Compound  Symmetry  Case  Theory  Remark  Result
initial complex of RhCl(PF3)2 with Si2H6 on the gas-phase ligand-exchange pathway to RhH(PF3)2 + SiH3SiH2Cl  -  S = 0  PW6B95-D3(BJ)//ωB97X-D3(BJ)  not checked against measurements  298 K enthalpy referenced to the isolated reactants -97.1 kJ mol⁻¹
anatase cell of 16 TiO2 units in which lead replaces 1 of the titanium atoms and 1 oxygen atom is missing  -  zero-stress geometry in Pm, lowest-energy atomic arrangement found, directions of the perfect anatase cell, taking a ≤ b  LDA  not checked against measurements; includes local shifts around the defects  average polar shift of Ti in the a direction 0.022 Å; site-averaged Ti polar displacement δb 0.000 Å; mean polar off-centring of titanium along the c axis 0.027 Å; ionic polarisation using formal charges 10.5 μC/cm²
amorphous In-Ga-Zn-O (In:Ga:Zn = 1:1:4)  -  O atom (bonded to 2 Ga and 1 Zn; 1.82 Å from the defect) at interstitial H (charge -1; as a hydroxyl; nearest metals Ga at 2.4 Å, Zn at 2.5 Å, Zn at 2.6 Å, Ga at 2.8 Å and Ga at 3.0 Å)  r²SCAN  not checked against measurements; a learned potential made the glass; it may ionize in a larger cell; metals trap two of the electrons, and in HSE06 such forms are almost never as stable as charge +1; without the cell's charged background, about 0.2 eV higher per unit of positive charge; with the core hole its sign may differ  initial-state contribution to the O 1s binding energy shift from the average over O atoms in the defect-free film 0.45 eV; O 1s binding energy shift in the initial-state approximation, relative to the same atom without the defect 0.22 eV
ring-C6 adsorbed on Si-terminated tetragonal WSi2(112)  -  ring-C6: a ring of bare carbon atoms  rev-vdW-DF2  this method missed its lab check; the surface itself rearranges; a pose that displaces a surface atom is lower  formation energy w.r.t. CH4(g) + H2(g) 11.70 eV
a-HfO2 with a surface OH coverage of 6.7 per nm²  -  tetrakis(dimethylamido)hafnium adsorbed on a full inhibitor layer of hexamethyldisilazane (bound by SiMe3(NHSiMe3) + H* → SiC3H9* + SiC3H11N; 2.5 per nm²), less one molecule per cell,, surface cell area 1.19 nm², p = 10 Pa  transition-state theory on rev-vdW-DF2//r2SCAN+rVV10  not checked against measurements; one patch of a glass that a learned potential made; with estimated vibrations  log10(θ) at adsorption-desorption equilibrium for the intact molecule, 250 °C, reactions ignored -7.4
gas-phase reaction [WEt5]2 → 2 WEt5  -  -  PBE0-D3(BJ)  not checked against measurements; a ground state's spin is unsure; the dimer is a loose pair  ΔH_diss(298 K) 25.7 kJ mol⁻¹; reaction entropy ΔSr (298 K, 1 bar) 249 J/(mol K)
a-InGaZnO4 with a surface OH coverage of 6.9 per nm²  -  reaction O-H* + HfCl4 → O-HfCl3* + HCl, surface cell area 1.16 nm², p = 10 Pa  transition-state theory on ωB97M-V//r2SCAN+rVV10  r2SCAN+rVV10 missed its lab check on sticking probabilities; includes a rearrangement of the surface; one patch of a glass that a learned potential made; the adsorbed molecule has a nearly broken bond; the slab has a lower form  log10 of the net rate per site in s⁻¹ at 150 °C, ignoring competing reactions -5.9; log10 of the net rate per site in s⁻¹ at 250 °C, ignoring competing reactions -2.3; log10 of the net rate per site in s⁻¹ at 350 °C, ignoring competing reactions 0.1; log10 of the net rate per site in s⁻¹ at 450 °C, ignoring competing reactions 1.9
amorphous MoO3 with 4.1 × 10¹⁴ OH/cm² (model of Mo native oxide)  -  tetrakis(dimethylamido)hafnium adsorbed on a full inhibitor layer of ethanol (bound by EtOH + OH* → C2H5O* + H2O; 3.4 per nm²), 1.46 nm² supercell  transition-state theory on rev-vdW-DF2//r2SCAN+rVV10  not checked against measurements; one patch of a glass that a learned potential made; with estimated vibrations  Arrhenius E_des for intact molecular desorption at 250 °C 1.19 eV; log10 k_des (k_des in s⁻¹) for desorption of the intact molecule at 150 °C 6.2; log10 k_des (k_des in s⁻¹) for desorption of the intact molecule at 250 °C 8.9; log10 k_des (k_des in s⁻¹) for desorption of the intact molecule at 350 °C 10.8
β-Si3N4  #176  iridium in an interstitial position, spin magnetic moments of 1 and 0 μB in charge states 0 and -1, respectively  r2SCAN + one-dimensional multiphonon theory with HSE06 coupling  the carrier changes its orbital on the way; such values missed their lab check badly, and real capture can be far faster  electron-capture cross section of the 0 charge state at 300 K, direct multiphonon process 1.2e-18 cm²
diamond-cubic Ge  Fd-3m  C on Ge's site next to interstitial H, net spin 1 μB at charge 0 and 0 μB at charge -1, in a metastable form at charge 0  r2SCAN + one-dimensional multiphonon theory with HSE06 coupling  it has rearranged away from the named sites; one charge would lose its carrier to a band; the carrier changes its orbital on the way; depends on the cell's size; from an extrapolated curve; such values missed their lab check badly, and real capture can be far faster  electron-capture cross section of the 0 charge state at 300 K, direct multiphonon process 4.6e-15 cm²
cyclo[C(CH2CH3)(SiCl2)CHCHCHCH] on the Si termination of IrSi(011) (axis setting b < a < c)  -  -  rev-vdW-DF2  -  smallest bond length between Si of the adsorbate and Ir of the surface 2.35 Å; smallest bond length between C of the adsorbate and Si of the surface 1.93 Å; smallest bond length between C of the adsorbate and Ir of the surface 2.35 Å; r_max(C–C), adsorbate-internal bonds 1.57 Å; intra-adsorbate C–Si bond length 1.90 Å; intra-adsorbate Si–Cl bond length 2.12 Å
t-phase ZrO2 (P42/nmc) with 6.25% Ca (cation-site basis) and 3.12% compensating O vacancies (O-site basis)  -  lattice-matched to the polar phase's (001) plane under -2% biaxial strain, own minimum-energy orientation, cation disorder from a single Zr30Ca2O62 SQS  r2SCAN+rVV10  -  density 5.958 g cm⁻³; effective phonon frequency of the polar modes 243 cm^-1
reactant complex of the gas-phase ligand exchange Ru(C2H5)Cp(CO)2 + AlCl3 → Ru(C2H5)Cl(CO)2 + AlCpCl2  -  S = 0  PBE0-D3(BJ)//ωB97X-D3(BJ)  not checked against measurements  298 K enthalpy referenced to the isolated reactants -60.6 kJ mol⁻¹
Si0.5Ge0.5(100)-(2×1):H (1 H per dimer atom)  -  reaction Ge-H* + PH3 → Ge-PH2* + H2, surface cell area 1.22 nm², p = 10 Pa  transition-state theory on r2SCAN+rVV10  this method missed its lab check on sticking probabilities; one random arrangement of the alloy; with estimated vibrations  log10(A / s⁻¹) for the reaction from the adsorbed state at 250 °C 11.0; log k (base 10, k in s⁻¹) for the surface reaction from the adsorbed state at 250 °C -8.2
gaseous BCl(OtBu)  -  name: (tert-butoxo)chloroboron  ωB97X-D3(BJ)  -  Hirshfeld charge of the boron atom 0.11 e; Hirshfeld charge of the chlorine atom -0.10 e; Hirshfeld charge on the tert-butoxide ligand -0.01 e; Hirshfeld spin population on the B atom 0.71; Hirshfeld spin population on the Cl atom 0.14; Hirshfeld α − β electron population of the tBuO ligand 0.15
an isolated pair of neutral Si and Au atoms  -  lowest electronic state found, relative to the separate atoms  scalar-relativistic r2SCAN  not checked against measurements  pair interaction energy at an interatomic distance of 0.25 Å 10294.7 eV; pair interaction energy at an interatomic distance of 0.3 Å 6593.2 eV; pair interaction energy at an interatomic distance of 0.35 Å 4438.0 eV; pair interaction energy at an interatomic distance of 0.4 Å 3092.0 eV; pair interaction energy at an interatomic distance of 0.45 Å 2199.0 eV; pair interaction energy at an interatomic distance of 0.5 Å 1591.9 eV